Relaxed structures from a DFT study of the ligand transfer F* + NbCl5 → Cl* + NbFCl4, which hands Cl to a top Zn atom (originally bonded to 4 F and 1 O) on fluorinated wurtzite ZnO(10-10), with 11.9 F per nm²

They can include metastable forms and reference structures, such as a clean host or a free molecule. Learned potentials proposed many of the starting structures, and made any amorphous part.

A slab (Cl5F32NbO48Zn64), relaxed in r2SCAN+rVV10 with the first 72 atoms held:
150
Lattice="12.232 0 0 -5.4269 10.9622 0 0 0 30" pbc="T T F"
F 7.604 2.604 6
F 3.189 5.344 6
F -1.225 8.085 6
F 6.592 10.825 6
F 5.708 0.108 6.566
F 1.293 2.848 6.566
F 9.11 5.589 6.566
F 4.696 8.329 6.566
Zn 0.763 1.065 7.164
Zn 8.58 3.806 7.164
Zn 4.166 6.546 7.164
Zn -0.249 9.287 7.164
Zn 6.806 1.475 7.353
Zn 2.391 4.216 7.353
Zn -2.023 6.957 7.353
Zn 5.794 9.697 7.353
O 2.419 0.333 7.753
O 10.237 3.073 7.753
O 5.822 5.814 7.753
O 1.407 8.554 7.753
F 8.484 0.379 7.923
F 4.069 3.119 7.923
F -0.345 5.86 7.923
F 7.472 8.6 7.923
O 11.643 0.29 8.563
Zn 10.093 1.431 8.645
O 7.228 3.031 8.563
Zn 5.678 4.171 8.645
O 2.813 5.771 8.563
Zn 1.264 6.912 8.645
O -1.601 8.512 8.563
Zn -3.151 9.652 8.645
Zn 3.641 1.34 8.679
Zn -0.774 4.081 8.679
Zn 7.043 6.822 8.679
Zn 2.629 9.562 8.679
F 5.519 0.695 8.988
F 1.105 3.436 8.988
F 8.922 6.176 8.988
F 4.507 8.917 8.988
Zn 12.2 0.006 10.413
Zn 7.785 2.747 10.413
Zn 3.371 5.487 10.413
Zn -1.044 8.228 10.413
O 9.46 1.704 10.505
O 5.045 4.444 10.505
O 0.63 7.185 10.505
O -3.784 9.925 10.505
O 3.331 1.725 10.573
O -1.083 4.466 10.573
O 6.734 7.206 10.573
O 2.319 9.947 10.573
Zn 6.114 0.017 10.766
Zn 1.699 2.757 10.766
Zn -2.716 5.498 10.766
Zn 5.102 8.238 10.766
Zn 9.171 0.023 11.44
Zn 10.832 2.724 11.447
Zn 4.756 2.763 11.44
Zn 0.342 5.504 11.44
Zn 6.417 5.465 11.447
Zn -4.073 8.244 11.44
Zn 2.002 8.205 11.447
Zn -2.412 10.946 11.447
O 0.27 1.677 11.48
O 6.446 1.766 11.519
O 8.087 4.417 11.48
O 2.031 4.507 11.519
O -2.384 7.247 11.519
O 3.673 7.158 11.48
O -0.742 9.898 11.48
O 5.433 9.988 11.519
O 2.478 0.286 13.349
O 8.662 0.396 13.307
Zn 0.8 1.332 13.349
O 4.243 3.128 13.313
Zn 8.621 4.035 13.332
O 5.88 5.777 13.338
O -0.152 5.866 13.321
Zn 4.194 6.81 13.348
O 1.468 8.511 13.345
O 7.671 8.618 13.31
Zn -0.214 9.547 13.347
Zn 6.982 1.41 13.375
O 10.319 3.031 13.351
Zn 2.564 4.155 13.379
Zn -1.826 6.896 13.374
Zn 5.986 9.625 13.365
Zn 7.349 6.841 13.998
Zn 2.893 9.607 14.043
Zn 3.908 1.377 14.054
Zn -0.486 4.118 14.082
O 5.551 0.342 14.205
O 1.15 3.071 14.23
O 8.968 5.791 14.157
O 4.533 8.576 14.183
O 11.669 0.332 14.32
O 7.258 3.074 14.339
O 2.842 5.82 14.334
O -1.555 8.559 14.341
Zn 9.994 1.369 14.425
Zn 5.581 4.111 14.415
Zn -3.232 9.585 14.444
Zn 1.165 6.856 14.456
F 6.725 7.564 15.746
F 2.299 10.272 15.832
F 3.339 1.953 15.875
F -1.086 4.8 15.866
Zn 1.469 2.702 16.137
Zn 9.262 5.411 16.055
Zn 4.844 8.198 16.069
Zn 0.417 10.927 16.096
Zn 0.047 0.084 16.169
Zn 7.882 2.804 16.197
Zn 3.465 5.543 16.195
Zn -0.955 8.245 16.227
O 9.427 1.658 16.274
O 5.022 4.399 16.265
O 0.622 7.155 16.314
O -3.828 9.904 16.311
F -2.758 7.303 16.562
F 6.262 1.742 16.894
F 1.861 4.486 16.853
F 5.268 9.962 16.878
O 0.202 1.723 17.039
O 8.038 4.472 17.045
O 3.657 7.203 17.027
O -0.825 9.944 17.027
Zn 7.897 8.281 17.36
Zn 9.022 0.097 17.471
Zn 4.653 2.901 17.504
Zn 6.387 5.214 17.631
Zn 0.204 5.608 17.569
Zn -2.465 10.65 17.622
Zn 10.792 2.438 17.665
Zn 2.014 7.922 17.653
F 6.656 7.047 18.165
F -0.838 4.159 18.318
F 2.497 9.705 18.269
F -1.254 6.912 18.57
Cl 3.225 1.662 18.747
F 9.846 1.205 18.828
F 5.53 3.997 18.849
F 1.378 6.53 18.83
Cl -3.388 9.195 19.29
F -0.502 8.748 20.118
Cl 8.79 5.925 20.193
Nb -1.598 7.285 20.474
Cl -0.18 5.815 21.379
Cl -2.391 8.257 22.381

A slab (Cl5F32NbO48Zn64), relaxed in r2SCAN+rVV10 with the first 72 atoms held:
150
Lattice="12.232 0 0 -5.4269 10.9622 0 0 0 30" pbc="T T F"
F 7.604 2.604 6
F 3.189 5.344 6
F -1.225 8.085 6
F 6.592 10.825 6
F 5.708 0.108 6.566
F 1.293 2.848 6.566
F 9.11 5.589 6.566
F 4.696 8.329 6.566
Zn 0.763 1.065 7.164
Zn 8.58 3.806 7.164
Zn 4.166 6.546 7.164
Zn -0.249 9.287 7.164
Zn 6.806 1.475 7.353
Zn 2.391 4.216 7.353
Zn -2.023 6.957 7.353
Zn 5.794 9.697 7.353
O 2.419 0.333 7.753
O 10.237 3.073 7.753
O 5.822 5.814 7.753
O 1.407 8.554 7.753
F 8.484 0.379 7.923
F 4.069 3.119 7.923
F -0.345 5.86 7.923
F 7.472 8.6 7.923
O 11.643 0.29 8.563
Zn 10.093 1.431 8.645
O 7.228 3.031 8.563
Zn 5.678 4.171 8.645
O 2.813 5.771 8.563
Zn 1.264 6.912 8.645
O -1.601 8.512 8.563
Zn -3.151 9.652 8.645
Zn 3.641 1.34 8.679
Zn -0.774 4.081 8.679
Zn 7.043 6.822 8.679
Zn 2.629 9.562 8.679
F 5.519 0.695 8.988
F 1.105 3.436 8.988
F 8.922 6.176 8.988
F 4.507 8.917 8.988
Zn 12.2 0.006 10.413
Zn 7.785 2.747 10.413
Zn 3.371 5.487 10.413
Zn -1.044 8.228 10.413
O 9.46 1.704 10.505
O 5.045 4.444 10.505
O 0.63 7.185 10.505
O -3.784 9.925 10.505
O 3.331 1.725 10.573
O -1.083 4.466 10.573
O 6.734 7.206 10.573
O 2.319 9.947 10.573
Zn 6.114 0.017 10.766
Zn 1.699 2.757 10.766
Zn -2.716 5.498 10.766
Zn 5.102 8.238 10.766
Zn 9.171 0.023 11.44
Zn 10.832 2.724 11.447
Zn 4.756 2.763 11.44
Zn 0.342 5.504 11.44
Zn 6.417 5.465 11.447
Zn -4.073 8.244 11.44
Zn 2.002 8.205 11.447
Zn -2.412 10.946 11.447
O 0.27 1.677 11.48
O 6.446 1.766 11.519
O 8.087 4.417 11.48
O 2.031 4.507 11.519
O -2.384 7.247 11.519
O 3.673 7.158 11.48
O -0.742 9.898 11.48
O 5.433 9.988 11.519
O 2.484 0.302 13.347
O 8.654 0.396 13.306
Zn 0.79 1.32 13.344
O 10.296 3.036 13.342
O 4.269 3.145 13.32
Zn 8.609 4.063 13.343
O 5.88 5.763 13.345
O -0.145 5.871 13.31
O 1.474 8.501 13.344
O 7.648 8.615 13.304
Zn -0.209 9.534 13.34
Zn 6.976 1.422 13.382
Zn 2.578 4.151 13.38
Zn 4.201 6.804 13.351
Zn -1.825 6.884 13.368
Zn 5.969 9.633 13.376
Zn -0.496 4.117 14.037
Zn 7.325 6.851 14.016
Zn 2.899 9.603 14.043
Zn 3.917 1.392 14.05
O 5.538 0.33 14.185
O 1.133 3.074 14.189
O 8.962 5.821 14.189
O 4.535 8.565 14.205
O 11.663 0.338 14.333
O 7.248 3.094 14.332
O -1.569 8.55 14.329
Zn 9.984 1.374 14.425
O 2.885 5.795 14.371
Zn 1.202 6.831 14.435
Zn -3.239 9.586 14.404
Zn 5.572 4.126 14.477
F 3.325 2.178 15.803
F -1.094 4.811 15.813
F 6.683 7.445 15.795
F 2.298 10.256 15.825
Zn 1.408 2.7 16.093
Zn 9.259 5.438 16.08
Zn 4.829 8.193 16.102
Zn 0.41 10.907 16.08
Zn 0.072 0.065 16.185
Zn 7.849 2.818 16.201
Zn -0.928 8.248 16.174
O -3.817 9.87 16.249
O 9.399 1.671 16.266
Zn 3.454 5.533 16.27
O 0.626 7.128 16.272
O 5.07 4.435 16.39
F 6.17 1.781 16.694
F 1.737 4.532 16.753
F -2.573 7.219 16.859
F 5.259 9.97 16.868
O 0.188 1.721 17.046
O 8.02 4.487 17.048
O 3.588 7.233 17.054
O -0.759 9.89 17.057
Zn 8.002 8.344 17.436
Zn 9.015 0.112 17.462
Zn 4.503 2.823 17.494
Zn 0.127 5.588 17.472
Zn 10.762 2.433 17.649
Zn 6.409 5.35 17.566
Zn 1.948 7.96 17.678
Zn -2.43 10.562 17.653
F 3.389 1.378 18.19
F -1.003 4.214 18.237
F 6.782 7.142 18.229
F 2.488 9.749 18.272
F 9.818 1.225 18.83
F -3.382 9.375 18.832
F 5.797 2.52 19.14
Cl 3.529 4.308 19.144
Cl 0.743 6.863 19.276
F 6.349 4.922 19.557
Nb 5.424 3.632 20.725
Cl 4.082 1.997 21.559
Cl 7.355 3.045 21.749
Cl 4.744 5.323 22.084

A slab (ClF31O48Zn64), relaxed in r2SCAN+rVV10 with the first 72 atoms held:
144
Lattice="12.232 0 0 -5.4269 10.9622 0 0 0 30" pbc="T T F"
F 7.604 2.604 6
F 3.189 5.344 6
F -1.225 8.085 6
F 6.592 10.825 6
F 5.708 0.108 6.566
F 1.293 2.848 6.566
F 9.11 5.589 6.566
F 4.696 8.329 6.566
Zn 0.763 1.065 7.164
Zn 8.58 3.806 7.164
Zn 4.166 6.546 7.164
Zn -0.249 9.287 7.164
Zn 6.806 1.475 7.353
Zn 2.391 4.216 7.353
Zn -2.023 6.957 7.353
Zn 5.794 9.697 7.353
O 2.419 0.333 7.753
O 10.237 3.073 7.753
O 5.822 5.814 7.753
O 1.407 8.554 7.753
F 8.484 0.379 7.923
F 4.069 3.119 7.923
F -0.345 5.86 7.923
F 7.472 8.6 7.923
O 11.643 0.29 8.563
Zn 10.093 1.431 8.645
O 7.228 3.031 8.563
Zn 5.678 4.171 8.645
O 2.813 5.771 8.563
Zn 1.264 6.912 8.645
O -1.601 8.512 8.563
Zn -3.151 9.652 8.645
Zn 3.641 1.34 8.679
Zn -0.774 4.081 8.679
Zn 7.043 6.822 8.679
Zn 2.629 9.562 8.679
F 5.519 0.695 8.988
F 1.105 3.436 8.988
F 8.922 6.176 8.988
F 4.507 8.917 8.988
Zn 12.2 0.006 10.413
Zn 7.785 2.747 10.413
Zn 3.371 5.487 10.413
Zn -1.044 8.228 10.413
O 9.46 1.704 10.505
O 5.045 4.444 10.505
O 0.63 7.185 10.505
O -3.784 9.925 10.505
O 3.331 1.725 10.573
O -1.083 4.466 10.573
O 6.734 7.206 10.573
O 2.319 9.947 10.573
Zn 6.114 0.017 10.766
Zn 1.699 2.757 10.766
Zn -2.716 5.498 10.766
Zn 5.102 8.238 10.766
Zn 9.171 0.023 11.44
Zn 10.832 2.724 11.447
Zn 4.756 2.763 11.44
Zn 0.342 5.504 11.44
Zn 6.417 5.465 11.447
Zn -4.073 8.244 11.44
Zn 2.002 8.205 11.447
Zn -2.412 10.946 11.447
O 0.27 1.677 11.48
O 6.446 1.766 11.519
O 8.087 4.417 11.48
O 2.031 4.507 11.519
O -2.384 7.247 11.519
O 3.673 7.158 11.48
O -0.742 9.898 11.48
O 5.433 9.988 11.519
O 8.644 0.433 13.291
Zn 0.802 1.329 13.344
O 10.314 3.014 13.325
O 4.235 3.117 13.33
Zn 8.618 4.031 13.334
O 5.924 5.781 13.348
O -0.127 5.884 13.318
Zn 4.246 6.806 13.337
O 1.457 8.531 13.317
O 2.456 0.246 13.354
Zn 6.956 1.434 13.379
Zn 2.572 4.178 13.379
Zn -1.82 6.903 13.376
O 7.64 8.567 13.354
Zn -0.218 9.569 13.35
Zn 5.986 9.611 13.368
Zn 3.882 1.363 14.04
Zn -0.516 4.136 14.026
Zn 2.847 9.653 13.991
Zn 7.422 6.785 14.14
O 5.541 0.36 14.223
O 1.141 3.088 14.199
O 9.057 5.722 14.155
O 4.476 8.611 14.157
O 11.637 0.346 14.299
O 7.249 3.079 14.345
O 2.885 5.836 14.346
O -1.525 8.569 14.345
Zn 9.959 1.398 14.413
Zn 5.581 4.126 14.423
Zn 1.197 6.878 14.43
Zn -3.24 9.529 14.459
F 6.349 7.293 15.824
F 2.319 10.314 15.815
F 3.119 1.729 15.865
F -1.032 4.584 15.87
F -3.381 7.566 15.875
Zn 4.57 8.239 16.022
Zn 1.338 2.828 16.109
Zn 0.451 10.953 16.119
Zn -0.086 0.216 16.156
Zn 7.938 2.915 16.19
Zn 3.438 5.558 16.226
Zn 9.428 5.597 16.152
Zn -0.94 8.252 16.24
O 9.443 1.703 16.283
O 4.997 4.405 16.273
O 0.725 7.243 16.261
O -3.934 10.042 16.377
F 6.319 1.778 16.928
F 1.811 4.551 16.891
O 8.027 4.63 16.918
F 5.248 9.937 16.861
O -0.913 10.014 16.954
O 0.229 1.766 17.124
Zn 7.631 8.419 17.11
Zn 2.96 0.086 17.208
O 3.669 7.164 17.187
F -1.664 6.72 17.389
Zn 9.008 0.149 17.468
Zn 6.416 5.424 17.518
Zn 4.812 3.021 17.632
Zn 0.09 5.691 17.564
Zn 10.795 2.507 17.698
Zn 1.993 7.92 17.697
F 2.482 9.745 18.244
F 6.961 7.183 18.304
F -0.86 4.196 18.388
F 9.868 1.215 18.827
Cl 3.39 1.707 18.767
F 5.631 4.258 18.856
F 1.027 6.757 18.887
